CsRbOsF$_{6}$ [P312]; r2SCAN; nearest neighbours (Os–F) 1.96 Å; nearest neighbours (Rb–F) 2.76 Å; nearest neighbours (Cs–F) 3.04 Å
BaMgAlSn$_{2}$ [I$\bar{4}$m2]; r2SCAN; nearest neighbours (Al–Sn) 2.87 Å; nearest neighbours (Mg–Sn) 2.87 Å; nearest neighbours (Ba–Sn) 3.67 Å
L12 PuPd$_{3}$; r2SCAN; nearest neighbours (Pu–Pd) 2.93 Å
Na$_{4}$OsH$_{6}$ [R$\bar{3}$c]; r2SCAN; nearest neighbours (Os–H) 1.74 Å; nearest neighbours (Na–H) 2.33 Å
GaSb [R-3m]; r2SCAN+rVV10; nearest neighbours (Ga–Ga) 2.45 Å; nearest neighbours (Ga–Sb) 2.65 Å
Na3CrSiO4(CO3) [No. 11]; r2SCAN+U; nearest neighbours (C–O) 1.27 Å; nearest neighbours (Si–O) 1.62 Å; nearest neighbours (Cr–O) 1.92 Å; nearest neighbours (Na–O) 2.25 Å
KAg$_{2}$F$_{4}$ [C2/c]; r2SCAN; nearest neighbours (Ag–F) 2.08 Å; nearest neighbours (K–F) 2.73 Å
LiRa$_{2}$AlS$_{4}$ [P2$_{1}$/m]; r2SCAN+rVV10; nearest neighbours (Al–S) 2.24 Å; nearest neighbours (Li–S) 2.37 Å; nearest neighbours (Ra–S) 3.24 Å
NiZn$_{4}$ [I4/m]; r2SCAN; nearest neighbours (Zn–Zn) 2.58 Å; nearest neighbours (Ni–Zn) 2.60 Å
Rb$_{3}$Pa$_{2}$S$_{5}$Cl$_{2}$ [I4/mmm]; r2SCAN+rVV10; nearest neighbours (Pa–S) 2.62 Å; nearest neighbours (Pa–Cl) 2.75 Å; nearest neighbours (Rb–Cl) 3.26 Å; nearest neighbours (Rb–S) 3.43 Å
Mg$_{3}$Ag$_{6}$Al$_{2}$ [P$\bar{1}$]; r2SCAN; nearest neighbours (Al–Al) 2.66 Å; nearest neighbours (Ag–Al) 2.69 Å; nearest neighbours (Mg–Ag) 2.73 Å
MoErB4 [Pbam, orthorhombic]; r2SCAN; nearest neighbours (B–B) 1.75 Å; nearest neighbours (Mo–B) 2.35 Å; nearest neighbours (Er–B) 2.65 Å
CuInHfS3 [P21/m]; r2SCAN; nearest neighbours (Cu–S) 2.30 Å; nearest neighbours (Hf–S) 2.49 Å; nearest neighbours (In–S) 3.19 Å
Nb3GaC2 [P63/mmc]; r2SCAN; nearest neighbours (Nb–C) 2.19 Å; nearest neighbours (Nb–Ga) 2.83 Å
NiInPuO$_{6}$ [P$\bar{3}$1c]; r2SCAN+U; nearest neighbours (Pu–O) 2.01 Å; nearest neighbours (Ni–O) 2.05 Å; nearest neighbours (In–O) 2.18 Å
RhPd$_{8}$Ag$_{2}$ [C2/m]; r2SCAN; nearest neighbours (Pd–Pd) 2.73 Å; nearest neighbours (Rh–Pd) 2.74 Å; nearest neighbours (Pd–Ag) 2.79 Å
Sc$_{3}$Pd$_{2}$In [P4/mmm]; r2SCAN; nearest neighbours (Sc–Pd) 2.83 Å; nearest neighbours (Sc–In) 3.11 Å
SmAgS$_{2}$ [P4$_{3}$2$_{1}$2]; r2SCAN; nearest neighbours (Ag–S) 2.48 Å; nearest neighbours (Sm–S) 2.79 Å
Rb2MnI2Cl4 [I4/mmm]; r2SCAN+U+rVV10; nearest neighbours (Mn–Cl) 2.28 Å; nearest neighbours (Mn–I) 2.93 Å; nearest neighbours (Rb–Cl) 3.60 Å
SrY2Al9 [R-3m]; r2SCAN; nearest neighbours (Al–Al) 2.73 Å; nearest neighbours (Y–Al) 3.21 Å; nearest neighbours (Sr–Al) 3.26 Å
YbMn$_{6}$Ge$_{6}$ [Amm2]; r2SCAN; nearest neighbours (Ge–Ge) 2.51 Å; nearest neighbours (Mn–Ge) 2.53 Å; nearest neighbours (Yb–Ge) 2.81 Å
BaZnAm$_{2}$S$_{5}$ [I4/mcm]; r2SCAN; nearest neighbours (Zn–S) 2.29 Å; nearest neighbours (Am–S) 2.74 Å; nearest neighbours (Ba–S) 3.35 Å
Zr$_{2}$PtSi$_{2}$ [Immm]; r2SCAN; nearest neighbours (Si–Si) 2.36 Å; nearest neighbours (Pt–Si) 2.43 Å; nearest neighbours (Zr–Si) 2.80 Å
Bi$_{4}$NbO$_{8}$Br [Pbcn]; r2SCAN; nearest neighbours (Nb–O) 1.86 Å; nearest neighbours (Bi–O) 2.21 Å; nearest neighbours (Bi–Br) 3.45 Å